Calculated properties

We ran ωB97M-V/SMD//B3LYP-D4 with no outer waters on the aqueous conversion of [MoO2(C6H5O7)(OH)]²⁻ (distorted octahedral, singlet, ligand bound by 1 alcohol O and 2 carboxyl O, protonated at carboxyl O) to [MoO2(C6H5O7)(OH)(H2O)]²⁻ (octahedral, singlet, ligand bound by 1 alcohol O and 1 carboxyl O, protonated at carboxyl O) (balanced by liquid water; ligand, in any protonation state: citrate) (remark: not checked against measurements) and found that its standard Gibbs energy change at 25 °C is 35.2 kJ/mol.

We ran HSE06 ΔSCF on r²SCAN geometries on a hydroxyl's O at an O vacancy holding two H (charge +2) in amorphous InGaZnO4 (cooled at 270 K/ps) (remark: a learned potential made the glass; without the cell's charged background, about 0.2 eV higher per unit of positive charge; some sites include a lasting rearrangement of the glass) and found that its core-level O 1s binding-energy shift (relative to its element's mean in the defect-free film, mean over 8 sites) is 1.55 eV, its core-level O 1s binding-energy shift (relative to its element's mean in the defect-free film, lowest of 8 sites) is 0.80 eV and its core-level O 1s binding-energy shift (relative to its element's mean in the defect-free film, highest of 8 sites) is 2.07 eV.

When the dissociation step *CH$_2$NH$_2$ → *CH$_2$ + *NH$_2$ on the (111) facet of Cu is calculated with r²SCAN+rVV10//rev-vdW-DF2 (remark: the same calculation in rev-vdW-DF2 missed its lab check), the activation barrier from the adsorbed reactant is 1.30 eV.

When a Ga atom (neighbours O at 1.92, 1.94, 1.96, 2.01 and 2.02 Å; nearest metal Ga at 3.00 Å; 3.81 Å from the defect) at an O vacancy (charge +1; the missing O was bonded to 2 Ga and 1 Zn; nearest metals Ga at 1.6 Å, Ga at 1.7 Å, Zn at 2.2 Å, Ga at 2.9 Å and Ga at 3.2 Å) in amorphous Ga-Zn oxide (Ga:Zn = 5:1) is calculated with HSE06 on r²SCAN geometries (remark: not checked against measurements; a learned potential made the glass; this method's Ga and In couplings were 30 to 70% too small in two measured radicals; the isotropic part lacks core polarization; this form is never the stable one in HSE06), the isotropic ⁶⁹Ga hyperfine coupling is 62.7 MHz, the principal ⁶⁹Ga hyperfine value (smallest in size) is 59.7 MHz, the principal ⁶⁹Ga hyperfine value (middle in size) is 60.5 MHz and the principal ⁶⁹Ga hyperfine value (largest in size) is 67.9 MHz.

We ran PBE0-D3(BJ)//ωB97X-D3(BJ) on the electron-induced loss of a singly charged bromine cation from gas-phase GeBr$_2$I$_2$ leaving neutral GeBrI$_2$ and 2 free electrons (remark: not checked against measurements) and found that its thermochemical threshold energy at 0 K is 14.68 eV.

When WF6 adsorbed on a full inhibitor layer of bis(dimethylamino)dimethylsilane (bound by SiMe2(NMe2)2 + H* → SiC4H12N* + C2H7N; 2.1 per nm²) on amorphous SiO$_2$ with 4.1 OH/nm² (1.45 nm² of surface per supercell) is calculated with transition-state theory on r²SCAN+rVV10 (remark: not checked against measurements; one patch of a glass that a learned potential made; the slab has a lower form; with estimated vibrations), the log10 of the rate constant of molecular desorption in s⁻¹ (250 °C) is 12.7.

We ran ωB97M-V//ωB97X-D3(BJ) on the gas-phase dissociation n-C3F7OCH3 → CH3OCFCF2CF3 + F (parent molecule: heptafluoropropyl methyl ether) (remark: not checked against measurements) and found that its bond dissociation energy at 0 K is 5.18 eV.

When the aqueous cleavage of the Si-N bond of Si(OH)3-N(CH3)2 (a cluster model of SiCN) by F⁻ (3 further explicit waters, etchant at 1 mol/L, associative path) is calculated with LC-ωPBE-D3(BJ)/SMD//B3LYP-D4 (remark: this method missed its lab check; the change with temperature is unreliable; ωB97M-V's Si-N barriers are far below those from measured etch rates), the log10 of the Eyring rate per bond in s⁻¹ (80 °C, 1 mol/L of etchant) is 2.8.

When a Si vacancy near the SiO$_2$/Si(111) interface (0.9 Å into the Si from interface 1, at a site bonded to 1 O + 3 Si, Fermi level at the VBM of Si, against Si) is calculated with HISS (remark: one site in one model; probably a metastable form; not checked against measurements), the formation energy (charge 0) is 3.88 eV.

When annealed O adlayer on CsCl-type IrAl(110), randomly deposited, areal density 4.0 atoms/nm² (averaged over 2 independent structures, in-plane cell area 101 Å²) is calculated with r²SCAN + Boltzmann transport (remark: this method missed its lab check on pure metals; a wider cell would probably scatter more), the diffuseness 1 - p of electron scattering (share of drift momentum lost, 0 if specular) is 0.493, the added resistivity times thickness per surface of a thick film (averaged over current directions) is 21.43 μΩ cm nm, the added resistivity times thickness per surface of a thick film (current along [001]) is 15.64 μΩ cm nm and the added resistivity times thickness per surface of a thick film (current along [1-10]) is 27.02 μΩ cm nm.

We ran ωB97X-D3(BJ) on gaseous Mo(O)EtCl⁺ (doublet, cation of: chloro(ethyl)oxomolybdenum) and found that its Hirshfeld charge on the Mo atom is 0.94 e, its Hirshfeld charge on the O atom is -0.19 e, its Hirshfeld charge on the ethyl ligand is 0.30 e, its Hirshfeld charge on the Cl atom is -0.05 e, its Hirshfeld spin population on the Mo atom is 0.92 and its Hirshfeld spin population on the O atom is -0.03.

When the transition state of the gas-phase ligand exchange Ru(C2H5)Cp(CO)2 + SiH2Cl2 → RuCpCl(CO)2 + SiH2ClCH2CH3 (singlet pathway) is calculated with ωB97X-D3(BJ), the Si-C distance (forming bond) is 1.90 Å and the Si-C Mayer bond order (forming bond) is 0.97.

We ran HSE06 + transition-state theory with a kT/h prefactor on a trivalent silicon defect (neighbors: 2 Ge + 1 Si) near the interface of Si-lattice-matched strained Si$_{0.75}$Ge$_{0.25}$(001) with a HfO$_2$-on-SiO$_2$ dielectric (0.6 Å into the Si0.75Ge0.25 from interface 4, the lower (001) face of Si0.75Ge0.25 against SiO2, total charge 0, reaction: Si-H → bare Si + H in a nearby bond) (remark: one path at one site in one model; this method missed its lab check) and found that its log10 of the zero-point-corrected forward rate per second (at 125 °C) is -18.6, its log10 of the zero-point-corrected forward rate per second (at 400 °C) is -5.5, its log10 of the zero-point-corrected reverse rate per second (at 125 °C) is 3.2 and its log10 of the zero-point-corrected reverse rate per second (at 400 °C) is 7.4.

We ran PBE0-D3(BJ)//ωB97X-D3(BJ) on the gas-phase dissociative ionization e⁻ + AsHBr → AsH⁺ + Br + 2 e⁻ (remark: not checked against measurements) and found that its thermochemical threshold energy at 0 K is 12.32 eV.

We ran r²SCAN+rVV10 on the etch step (*Ge)(*Si)(*SiH)SiH + F2(g) → (*Si)(*SiH)SiHF + *GeF (F2 breaking the Si-Ge back bond; Ge in place of one of the site's Si neighbours) on Si(100)-(2×1), with one H on each dimer atom (1.18 nm² cell) and found that its length of the new Si-F bond in the product is 1.60 Å and its length of the new Ge-F bond in the product is 1.80 Å.

We ran r²SCAN+rVV10 on the reaction Si-O + HCl → Si-Cl + H-O of one molecule with one Si-O bond in organosilicate glass (SiCOH) with CH3/Si = 1/3 (Si$_{30}$C$_{10}$O$_{55}$H$_{30}$ model) (attack at the Si of one SiO4 unit, 1.62 Å bond taken as typical, leaving O shared by 2 Si with a bridging angle of 137°) (remark: the glass is a bond-switching model) and found that its calculated gap of the cell at Γ (before the molecule comes) is 6.16 eV, its calculated gap of the cell at Γ (with the molecule beside it, before it reacts) is 6.10 eV and its calculated gap of the cell at Γ (in the product) is 6.15 eV.

We ran PBE0-D3(BJ) on r²SCAN+rVV10 geometries on the reaction Si-O + H2 → Si-H + H-O of one molecule with one Si-O bond in organosilicate glass (SiCOH) with CH3/Si = 1 (Si$_{22}$C$_{22}$O$_{33}$H$_{66}$ model) (lowest among the bonds of this kind examined) (remark: the same calculation in r2SCAN+rVV10 missed its lab check on reaction energies; the glass is a bond-switching model) and found that its reaction energy (from the free gas and the empty glass, negative if favourable) is 0.71 eV.

We ran r²SCAN+rVV10 on one Ga atom on a substrate-free 1T-HfSe$_2$ single layer with an isolated Se vacancy in the upper atomic plane of Se (landing site when arriving from above) and found that its Bader charge of Ga is 0.18 e, its shortest Ga-Se distance is 2.80 Å and its shortest Ga-Hf distance is 3.14 Å.

When an N atom (bonded to N and C) of gaseous benzotriazole (single molecule in vacuum) is calculated with r²SCAN+rVV10, the bond length N-N is 1.29 Å and the bond length N-C is 1.38 Å.

We ran r²SCAN+rVV10 with HSE06 band edges on P on S's site in 2H-WS2 (space group P63/mmc) (with the pure elements as reservoirs) (remark: not checked against measurements) and found that its formation energy with Fermi level in mid gap is 1.23 eV and its most stable charge with Fermi level in mid gap is -1 e.

We ran rev-vdW-DF2 on H$_2$ adspecies on the Al termination of Al$_3$Ti(110) and found that its H-H bond length within the adsorbate is 0.75 Å.

When oxygen vacancy in amorphous In–Ga–Zn–O (In:Ga:Zn = 3:1:2) is calculated with hybrid DFT (HSE06) (remark: a learned potential made the glass; not checked against measurements), the standard deviation over samples of the long-range migration barrier from the deepest site (charge +2) is 0.23 eV.

We ran rev-vdW-DF2//r²SCAN+rVV10 on dicarbonyl(cyclopentadienyl)(ethyl)ruthenium adsorbed on amorphous Al$_2$O$_3$ with 7.2 OH/nm² (1.11 nm² of surface per supercell) (remark: not checked against measurements; includes a surface proton's move; one patch of a glass that a learned potential made; the slab has a lower form) and found that its molecular adsorption energy (negative if bound) is -0.82 eV.

We ran PBE0-D3(BJ)//ωB97X-D3(BJ) on the gas-phase dissociative electron attachment e⁻ + GeClBr → GeBr + Cl⁻ (remark: not checked against measurements) and found that its thermochemical threshold energy at 0 K is 0.50 eV.